DFT results

Calculations on an In atom (bonded to 6 O; 3.08 Å from the defect) at an O vacancy holding two H (charge 0; as two H on metals; the missing O was bonded to 1 In and 3 Zn; nearest metals Zn at 1.8 Å, In at 2.1 Å, Zn at 2.1 Å, Zn at 2.6 Å and Zn at 3.5 Å) in amorphous 1:1:2 indium-gallium-zinc oxide with HSE06 on r2SCAN geometries (remark: such values missed their lab check, which had only other elements; a learned potential made the glass) yield a ¹¹⁵In quadrupole coupling C_Q (eQV_zz/h) of -111 MHz.
Calculations on an In atom (bonded to 5 O; 2.61 Å from the defect) at interstitial H (charge +1; as a hydroxyl; nearest metals Zn at 2.5 Å, In at 2.6 Å, Zn at 2.6 Å, Ga at 2.7 Å and Zn at 2.9 Å) in a-InGaZnO₄ (low density, 5.53 g/cc) with HSE06 on r2SCAN geometries (remark: such values missed their lab check, which had only other elements; a learned potential made the glass; the structure isn't a minimum in HSE06; includes a lasting rearrangement of the glass) yield a ¹¹⁵In quadrupole coupling C_Q (eQV_zz/h) of 181 MHz.
With HSE06 on r2SCAN geometries, we obtain for an In atom (bonded to 6 O; 2.78 Å from the defect) at interstitial H (charge +1; as a hydroxyl; nearest metals In at 2.6 Å, In at 2.8 Å, In at 2.9 Å, In at 3.2 Å and In at 3.3 Å) in am-In₂O₃ (remark: such values missed their lab check, which had only other elements; a learned potential made the glass) a ¹¹⁵In quadrupole coupling C_Q (eQV_zz/h) of -233 MHz.
Calculations on an In atom (bonded to 6 O; to 5 O without the defect; 2.98 Å from the defect) at interstitial H (charge -1; as a hydroxyl; nearest metals Zn at 2.5 Å, Ga at 2.5 Å, Zn at 2.5 Å, In at 2.6 Å and In at 2.8 Å) in amorphous 3:1:1 indium-gallium-zinc oxide with LAK on r2SCAN geometries (remark: such values missed their lab check, which had only other elements; a learned potential made the glass; it may ionize in a larger cell; metals trap two of the electrons, and in HSE06 such forms are almost never as stable as charge +1; includes a lasting rearrangement of the glass) yield a ¹¹⁵In quadrupole coupling C_Q (eQV_zz/h) of -251 MHz.
Calculations on an In atom (bonded to 6 O; 3.34 Å from the defect) at interstitial H (charge -1; as H on metal; nearest metals Zn at 1.5 Å, Ga at 2.1 Å, In at 3.3 Å, Zn at 3.4 Å and Ga at 3.5 Å) in amorphous 1:2:1 indium-gallium-zinc oxide with DFT-r2SCAN (remark: such values missed their lab check, which had only other elements; a learned potential made the glass; usually not the lowest form at this charge; includes a lasting rearrangement of the glass) yield a ¹¹⁵In quadrupole coupling C_Q (eQV_zz/h) of 179 MHz and a quadrupolar asymmetry of 0.62.
With DFT-r2SCAN, we obtain for an In atom (with a share of the trapped electrons; neighbours O at 2.13, 2.24, 2.27 and 2.35 Å; nearest metal Zn at 2.73 Å; 3.96 Å from the defect) at interstitial H (charge -1; as a hydroxyl; nearest metals Ga at 2.4 Å, In at 2.7 Å, In at 2.9 Å, Zn at 2.9 Å and In at 3.1 Å) in amorphous 2:1:1 indium-gallium-zinc oxide (remark: such values missed their lab check, which had only other elements; a learned potential made the glass; the structure isn't a minimum in HSE06; it may ionize in a larger cell; metals trap two of the electrons, and in HSE06 such forms are almost never as stable as charge +1; includes a lasting rearrangement of the glass) a ¹¹⁵In quadrupole coupling C_Q (eQV_zz/h) of -266 MHz and a quadrupolar asymmetry of 0.34.
With DFT-r2SCAN, we obtain for an In atom (bonded to 4 O; to 5 O without the defect; 3.33 Å from the defect) at interstitial H (charge -1; as a hydroxyl; nearest metals In at 2.6 Å, Ga at 2.7 Å, In at 2.7 Å, In at 3.1 Å and Zn at 3.2 Å) in amorphous In-Ga-Zn oxide (In:Ga:Zn = 10:1:1) (remark: such values missed their lab check, which had only other elements; a learned potential made the glass; metals trap two of the electrons, and in HSE06 such forms are almost never as stable as charge +1; includes a lasting rearrangement of the glass; the sign means little, as η is near 1) a ¹¹⁵In quadrupole coupling C_Q (eQV_zz/h) of -249 MHz and a quadrupolar asymmetry of 0.96.
With LAK on r2SCAN geometries, we obtain for an In atom (bonded to 6 O at 2.05 to 2.42 Å) in amorphous 5:1:6 indium-gallium-zinc oxide (defect-free quenched configuration #3) (remark: such values missed their lab check, which had only other elements; a learned potential made the glass) a ¹¹⁵In quadrupole coupling C_Q (eQV_zz/h) of 248 MHz.
Calculations on an In atom (bonded to 5 O at 2.03 to 2.39 Å) in indium gallium oxide (amorphous, 2 In per 1 Ga) (defect-free quenched configuration #1) with HSE06 on r2SCAN geometries (remark: such values missed their lab check, which had only other elements; a learned potential made the glass) yield a ¹¹⁵In quadrupole coupling C_Q (eQV_zz/h) of -199 MHz.
Calculations on an In atom (bonded to 6 O; 3.81 Å from the defect) at an O vacancy (charge 0; the missing O was bonded to 3 In and 1 Zn; nearest metals In at 1.7 Å, In at 1.8 Å, In at 2.7 Å, Zn at 2.7 Å and In at 3.6 Å) in amorphous 5:1:3 indium-gallium-zinc oxide with LAK on r2SCAN geometries (remark: such values missed their lab check, which had only other elements; a learned potential made the glass) yield a ¹¹⁵In quadrupole coupling C_Q (eQV_zz/h) of 32 MHz.
With DFT-r2SCAN, we obtain for an In atom (neighbours O at 2.05, 2.15, 2.19, 2.19, 2.35 and 2.64 Å; nearest metal Ga at 3.04 Å; 3.16 Å from the defect) at interstitial H (charge +1; as a hydroxyl; nearest metals In at 2.5 Å, In at 2.7 Å, In at 2.7 Å, Ga at 2.8 Å and Ga at 2.9 Å) in indium gallium oxide (amorphous, 3 In per 1 Ga) (remark: such values missed their lab check, which had only other elements; a learned potential made the glass; includes a lasting rearrangement of the glass) a ¹¹⁵In quadrupole coupling C_Q (eQV_zz/h) of 329 MHz and a quadrupolar asymmetry of 0.70.